Compound, Symmetry, Method, Result, expt.
tetragonal RuLiZn2, "P4/mmm, No. 123", DFT-PBEsol, "c33 176.4 GPa; c44 108.8 GPa; Drude plasma energy ħω_p averaged over directions 5.611 eV; ħω_p,ab 6.022 eV; intraband plasma energy for polarisation parallel to the c axis 4.680 eV; ρ_0λ averaged over transport directions 9.907 10⁻¹⁶ Ω m²", -
tetragonal TaAlC2, "P4/mmm, No. 123", hybrid DFT (HSE06), c33 517.9 GPa; c44 192.7 GPa; Poisson's ratio (Voigt–Reuss–Hill average) 0.218; longitudinal acoustic velocity (polycrystalline average) 7.657 km/s; polycrystalline transverse sound velocity 4.596 km/s; elastic-constant Debye temperature T_D 693.5 K, -
tetragonal MgO, "P42/mnm, No. 136", DFT-PBEsol, c33 208.2 GPa; c44 44.57 GPa; Poisson's ratio (Voigt–Reuss–Hill average) 0.353, "MgO (rock salt, Fm-3m): Poisson's ratio = 0.18 (293 K)"
tetragonal ScRh2NiB, "P4/mmm, No. 123", hybrid DFT (HSE06), c33 361.9 GPa; c44 70.12 GPa; Poisson's ratio (Voigt–Reuss–Hill average) 0.295; longitudinal acoustic velocity (polycrystalline average) 6.385 km/s; polycrystalline transverse sound velocity 3.445 km/s; elastic-constant Debye temperature T_D 488.7 K, -
trigonal BaLaCu2Bi2, "P-3m1, No. 164", DFT-PBEsol, c33 68.52 GPa; c44 33.15 GPa; Poisson's ratio (Voigt–Reuss–Hill average) 0.266; longitudinal acoustic velocity (polycrystalline average) 3.405 km/s; polycrystalline transverse sound velocity 1.922 km/s; elastic-constant Debye temperature T_D 211.2 K, -
rhombohedral Y4Te3, "R-3m, No. 166", DFT-PBEsol, c33 89.67 GPa; c44 43.53 GPa; Poisson's ratio (Voigt–Reuss–Hill average) 0.295; longitudinal acoustic velocity (polycrystalline average) 4.048 km/s; polycrystalline transverse sound velocity 2.182 km/s; elastic-constant Debye temperature T_D 235.2 K, -
tetragonal ScSbS, "P4/nmm, No. 129", SOGGA, c33 121.0 GPa; c44 27.33 GPa; Poisson's ratio (Voigt–Reuss–Hill average) 0.218; longitudinal acoustic velocity (polycrystalline average) 5.075 km/s; polycrystalline transverse sound velocity 3.047 km/s; elastic-constant Debye temperature T_D 361.5 K, -
tetragonal NiCu2Al4, "I4/mmm, No. 139", DFT-PBEsol, c33 182.4 GPa; c44 99.79 GPa; Poisson's ratio (Voigt–Reuss–Hill average) 0.271; longitudinal acoustic velocity (polycrystalline average) 6.618 km/s; polycrystalline transverse sound velocity 3.712 km/s; elastic-constant Debye temperature T_D 513.2 K, -
tetragonal Ag2CdSiS4, "I-42m, No. 121", DFT-PBEsol, c33 85.64 GPa; c44 23.30 GPa; Poisson's ratio (Voigt–Reuss–Hill average) 0.378; longitudinal acoustic velocity (polycrystalline average) 4.474 km/s; polycrystalline transverse sound velocity 1.981 km/s; elastic-constant Debye temperature T_D 239.2 K, -
HfZrVN3, P-6m2, DFT-PBEsol, c33 552.2 GPa; c44 100.2 GPa; Poisson's ratio (Voigt–Reuss–Hill average) 0.289; longitudinal acoustic velocity (polycrystalline average) 6.968 km/s; polycrystalline transverse sound velocity 3.793 km/s; elastic-constant Debye temperature T_D 574.7 K, -
trigonal LuSc5N6, "P-3m1, No. 164", DFT-PBEsol, c33 428.1 GPa; c44 160.9 GPa; Poisson's ratio (Voigt–Reuss–Hill average) 0.190; longitudinal acoustic velocity (polycrystalline average) 8.511 km/s; polycrystalline transverse sound velocity 5.267 km/s; elastic-constant Debye temperature T_D 767.4 K, -
Ta2NbN3, P-62c, DFT-PBEsol, c33 687.1 GPa; c44 196.7 GPa; Poisson's ratio (Voigt–Reuss–Hill average) 0.251; longitudinal acoustic velocity (polycrystalline average) 6.844 km/s; polycrystalline transverse sound velocity 3.945 km/s; elastic-constant Debye temperature T_D 582.4 K, -
ZrTi2B2, I4/mmm, DFT-PBEsol, "c33 393.9 GPa; c44 128.2 GPa; Drude plasma energy ħω_p averaged over directions 5.072 eV; ħω_p,ab 5.045 eV; intraband plasma energy for polarisation parallel to the c axis 5.125 eV; ρ_0λ averaged over transport directions 8.265 10⁻¹⁶ Ω m²", -
trigonal Sc3As2S, "P-3m1, No. 164", hybrid DFT (HSE06), c33 163.8 GPa; c44 77.46 GPa; Poisson's ratio (Voigt–Reuss–Hill average) 0.220; longitudinal acoustic velocity (polycrystalline average) 6.359 km/s; polycrystalline transverse sound velocity 3.811 km/s; elastic-constant Debye temperature T_D 466.8 K, -
tetragonal Ba4Hf3O10, "I4/mmm, No. 139", DFT-PBEsol, c33 257.6 GPa; c44 61.88 GPa; Poisson's ratio (Voigt–Reuss–Hill average) 0.264; longitudinal acoustic velocity (polycrystalline average) 5.599 km/s; polycrystalline transverse sound velocity 3.173 km/s; elastic-constant Debye temperature T_D 424.0 K, -
trigonal Mg3ZnSi2O8, "P-3m1, No. 164", DFT-PBEsol, c33 344.8 GPa; c44 70.28 GPa; Poisson's ratio (Voigt–Reuss–Hill average) 0.323; longitudinal acoustic velocity (polycrystalline average) 7.281 km/s; polycrystalline transverse sound velocity 3.720 km/s; elastic-constant Debye temperature T_D 567.5 K, -